DFT results

Within DFT (LDA), ScSbSeTe2 in R-3m is found to have a calculated band gap of 0.00 eV. Ca3P2O8 in Cmce, orthorhombic was studied in CAM-B3LYP, where its calculated band gap equals 8.93 eV. Within PBEsol+DMFT, HfWNbC3 in P3m1, trigonal is found to have a calculated band gap of 0.00 eV. Within DFT (PBEsol), LaFeO3 in R-3c (spins parallel) is found to have a calculated band gap of 0.00 eV. Within PBEsol+SOC, MoRu3Si2 in P4/mmm, tetragonal is found to have a calculated band gap of 0.00 eV. Within BEEF-vdW, In6Se3S2 in R-3m, rhombohedral is found to have a calculated band gap of 0.00 eV. Within hybrid DFT (HSE06), BaAg2GeSe2Te2 in Fmm2, orthorhombic is found to have a calculated band gap of 0.95 eV. Within CAM-B3LYP, K2InBr4Cl in I4mm, tetragonal is found to have a calculated band gap of 6.47 eV. MoIn2SbO8 in Cmmm, orthorhombic was studied in DFT (r2SCAN), where its calculated band gap equals 0.90 eV. In experiments on PtS (tetragonal, B17, P42/mmc), the optical gap is 0.8 eV (polycrystal). Within sX-LDA, platinous sulfide in P4_2/m, tetragonal is found to have a calculated band gap of 1.11 eV. Within HSE06+D3(BJ), Zr2TiS2Se4 in P3m1, trigonal (biaxially strained by +1% in the (0001) plane) is found to have a calculated band gap of 0.69 eV. Within hybrid DFT (HSE06), MgZn4S3Se2 in R3m, rhombohedral is found to have a calculated band gap of 2.55 eV. CaPtP6 in C2/m, monoclinic (constrained to the SrPtP6 lattice) was studied in WC, where its calculated band gap equals 0.15 eV. CoTeBr in P2_1/m, monoclinic (constrained to the CoTeI lattice) was studied in vdW-DF2, where its calculated band gap equals 0.41 eV. MnFe3PtNi in Pmm2, orthorhombic was studied in HSE12, where its calculated band gap equals 0.00 eV. In the lab, unstrained CdSnP2 (I-42d) shows a band gap of 1.16 eV (300 K, reflectance spectra). Within hybrid DFT (HSE06), chalcopyrite CdSnP2 in I-42d (+3.6% shear strain between [110] and [001]) is found to have a calculated band gap of 1.11 eV. Within RS-DDH+SOC, BiCuO2 in R-3m is found to have a calculated band gap of 1.37 eV. Within HSEsol, BaCaAl4Se4Te4 in C222, orthorhombic (under uniaxial strain of -0.75% in the [010] direction) is found to have a calculated band gap of 2.79 eV. Within hybrid DFT (HSE06), NaSr2Pb2B3N6 in Fmmm, orthorhombic is found to have a calculated band gap of 1.43 eV. C24H18N6 in P-1, triclinic (at 1.5 GPa) was studied in r²SCAN+D3(BJ), where its calculated band gap equals 0.20 eV. Within PBEsol+SOC, YMn2C2 in I4/mmm, tetragonal (AFM stacking of FM (100) layers) is found to have a calculated band gap of 0.00 eV. Within DFT (r2SCAN), Rb2I3BrF2 in Cmcm, orthorhombic (ordered Amm2 structure with 50% unlike-atom pairs) is found to have a calculated band gap of 1.44 eV. CCl4 in C2/c was studied in r²SCAN+D3(BJ), where its calculated band gap equals 4.63 eV. La6Bi3PTe2 in C2/m, monoclinic was studied in DFT (r2SCAN), where its calculated band gap equals 0.00 eV.